Computed values

We ran r²SCAN+rVV10 on the reaction NH2* + aniline → NHPh* + NH3 (surface group's replacement) on β-Si3N4(0001) surface with 6.0 NH2/nm² and 6.0 NH/nm² (simulation box cross-sectional area: 1.50 nm2) and found that its length of the new Si-N bond in the product is 1.76 Å.